First-principles data

At the PBEsol level, a neutral vacant lanthanum site (20-fold site) in triclinic lanthanum platinum antimonide (LaPt<sub>5</sub>Sb) (No. 2) (42-site supercell, all Δμ = 0 relative to the elemental phases) shows a formation energy of 6.09 eV.
At the HSE06 level, calcium at the magnesium position (next to 1 Al, 3 Mg and 12 Zn) in rhombohedral intermetallic Mg<sub>3</sub>Zn<sub>8</sub>Al (No. 160) (x_Ca = 8.33%) (remark: doubtful) shows a density of states within about 0.4 eV of the Fermi level of 0.252 states/eV per atom.
At the MACE-MPA-0 (machine-learned potential) level, a neutral aluminum-on-nickel antisite (next to 3 Al, 4 Hf and 4 Ni) in trigonal intermetallic Hf<sub>2</sub>Ni<sub>3</sub>CuAl<sub>2</sub> (No. 156) (32-site supercell, all Δμ = 0 relative to the elemental phases) shows a formation energy of 0.61 eV.
According to PBEsol, ScZrFeSi2 (C2/m) has a formation energy of -0.89 eV/atom.
According to PBEsol, hafnium at the lanthanum position in tetragonal barium lanthanum zinc sulfide (BaLa<sub>2</sub>ZnS<sub>5</sub>) (No. 140) (1 out of 8) has a lattice constant a of 7.811 Å, a lattice constant c of 13.44 Å, a mean distance from the doped site to its 8 nearest neighbours of 2.756 Å and a change in volume per atom of -2.212 %.
At the HSE06 level, the (100) surface of Sr4SbTe2Cl (I4/mmm) (9.8 Å film) shows a theoretical smallest direct gap of 1.772 eV.
According to r2SCAN, Al substituting for Hg (site 2 of 2) in MgHg2Zn3Te6 (P3m1) (1 in 8) has a theoretical widest gap near the Fermi level of 0.682 eV and a theoretical gap between filled and empty levels of 0.000 eV.
At the HSE06 level, hafnium at the molybdenum position in tetragonal niobium titanium molybdenum carbide (Nb<sub>2</sub>TiMoC<sub>4</sub>) (No. 119) (1 out of 4) (remark: doubtful: it includes the strain energy of another functional's geometry) shows a substitution energy of -2.50 eV.